Simulation summary

We ran HSE on a H–N defect pair (H_i–N_i) in wurtzite gallium(III) nitride (#186) (charge +1, spin 1/2, about C1 symmetry, nucleus: Ga with 4 N at 1.91 to 1.92 Å, 1.91 Å from the atom with the most spin) and found that its ⁶⁹Ga quadrupole coupling constant is 22.0 MHz, its asymmetry of the EFG tensor is 0.18, its N↑ − N↓ in the atom's Voronoi cell is -0.004 electrons, its net s-electron spin within the atom's projector augmented-wave sphere is -0.004 electrons, its p contribution to the site's PAW-sphere spin magnetisation is -0.011 electrons and its d-orbital spin population in the atom's PAW sphere is 0.006 electrons.